* orthorhombic Ba₃Zn₂Ga₃ (Cmcm, No. 63): DFT-r2SCAN average Bader volume of Ba 30.7 Å³, average Bader volume of Zn 22.8 Å³, average Bader volume of Ga 30.5 Å³
* monoclinic C₆H₁₀Cl₂N₂ (C2/c, No. 15): r2SCAN+rVV10 electron effective mass me* along the c direction 3.8 mₑ, electron effective mass perpendicular to the bc plane 8.7 mₑ, me*[010] 11 mₑ
* tetragonal Zr₂NbSn (P4/mmm, No. 123): DFT-r2SCAN Bader partial charge averaged over Zr sites 0.90 e, Bader partial charge averaged over Nb sites -0.56 e, Bader partial charge averaged over Sn sites -1.24 e
* rhombohedral LaIBrF (R3m, No. 160): r2SCAN+rVV10 shifted to the HSE06 gap real part of the refractive index at 589 nm with the electric field perpendicular to c 2.04, nc(589 nm) 2.06
* Na2CaNiF6 (P21/c): r2SCAN+U Ca NQCC (absolute value) 1.27 MHz, highest zero-field quadrupole resonance frequency of the Ca nuclei 0.264 MHz, Vzz at the Ni nucleus -1.07 ×10²¹ V/m², nickel electric field gradient (EFG) asymmetry parameter 0.58, Ni NQCC (absolute value) 4.19 MHz, highest zero-field quadrupole resonance frequency of the Ni nuclei 2.21 MHz
* orthorhombic Nd₂Zn₅Pb (Cmcm, No. 63): DFT-r2SCAN ratio of absorption cross-section to particle volume for a small sphere suspended in water at wavelengths of 400 to 700 nm 12 μm²/μm³, ratio of absorption cross-section to particle volume for a small sphere suspended in water at wavelengths of 700 to 1350 nm 5.2 μm²/μm³
* KCuTe (P63/mmc): r2SCAN+rVV10 K0 35 GPa
* YZnAlGe2 (P3m1): DFT-r2SCAN ratio of absorption cross-section to particle volume for a small sphere suspended in water at wavelengths of 400 to 700 nm 8.6 μm²/μm³, ratio of absorption cross-section to particle volume for a small sphere suspended in water at wavelengths of 700 to 1350 nm 3.4 μm²/μm³
* monoclinic C₉H₁₁MnN₉O₂ (C2/c, No. 15): r2SCAN+rVV10 site-averaged Mn spin moment (incl. induced contributions) 5 μB
* rhombohedral Sc₂AuSe (R3̄m, No. 166): DFT-r2SCAN CIELAB lightness 73, CIELAB a* 2, b* 13, CIELAB chroma C* 13
* orthorhombic Pd₅Cu₆Au (Immm, No. 71): DFT-r2SCAN Pd 4d contribution to N(EF) in states per eV per Pd atom 0.19, Cu 3d contribution to N(EF) in states per eV per Cu atom 0.15, Au 5d contribution to N(EF) in states per eV per Au atom 0.034
* rhombohedral PuZn₃As₃ (R3̄, No. 148): DFT-r2SCAN total magnetic moment per atom 0.00 μB/atom
* monoclinic Tl₂ReBr₄Cl₂ (C2/m, No. 12): r2SCAN+rVV10 DOS-weighted average of E − E_VBM over occupied Br 4p states -2.42 eV, chlorine 3p occupation number per atom 5.4, DOS-weighted average of E − E_VBM over occupied Cl 3p states -2.90 eV
* monoclinic K₄As₂Se₅ (P2₁/c, No. 14): r2SCAN+rVV10 E above hull 0.0 meV per atom, E_coh per atom 3.07 eV/atom, ρ_calc 3.32 g/cm³
* Nb2Zn3Al (R-3m): DFT-r2SCAN average Bader volume of Nb 17.1 Å³, average Bader volume of Zn 15.2 Å³, average Bader volume of Al 10.1 Å³
* monoclinic WO(PO₄) (C2/c, No. 15): r2SCAN+U largest local spin moment inside an integration sphere 0.44 μB, stabilization energy of the best altermagnetic state over the best competing magnetic state -9.9 meV per magnetic atom
* monoclinic BaNiZn₁₁ (C2/m, No. 12): DFT-r2SCAN g(EF) 0.44 per eV per atom
* tetragonal RhPt₉Sn₂ (P4/mmm, No. 123): DFT-r2SCAN magnetisation μ0M 0.19 T, degree of spin polarisation at the Fermi energy -19 %
* hexagonal Tb₅Si₃B (P6₃/mcm, No. 193): DFT-r2SCAN atomic volume 22.6 A^3/atom
* Sc4NiCu2Al (R-3m): DFT-r2SCAN product of resistivity and electron mean free path along the least favourable axis 14.2 ×10⁻¹⁶ Ω m²
* Zr4ZnIn (C2/m): DFT-r2SCAN Zr 4d contribution to N(EF) in states per eV per Zr atom 0.80, Zn 3d contribution to N(EF) in states per eV per Zn atom 0.013, In 5s contribution to N(EF) in states per eV per In atom 0.025, In 5p contribution to N(EF) in states per eV per In atom 0.45
* tetragonal LiAuGa₂Te₄ (I4̄, No. 82): r2SCAN+rVV10 electron effective mass m* 0.13 mₑ
* orthorhombic CsLaTeBr₂ (Cmcm, No. 63): r2SCAN+rVV10 Vzz at the Cs nucleus 5.68 ×10²¹ V/m², cesium electric field gradient (EFG) asymmetry parameter 0.33, Cs NQCC (absolute value) 0.471 MHz, highest zero-field quadrupole resonance frequency of the Cs nuclei 0.100 MHz, Vzz at the La nucleus -10.2 ×10²¹ V/m², lanthanum electric field gradient (EFG) asymmetry parameter 0.01
* tetragonal Sc₂ZnAl₂ (P4/mbm, No. 127): DFT-r2SCAN Zn NQCC (absolute value) 0.151 MHz, highest zero-field quadrupole resonance frequency of the Zn nuclei 0.045 MHz, Vzz at the Al nucleus -2.54 ×10²¹ V/m², aluminum electric field gradient (EFG) asymmetry parameter 0.47, Al NQCC (absolute value) 9.01 MHz, highest zero-field quadrupole resonance frequency of the Al nuclei 2.60 MHz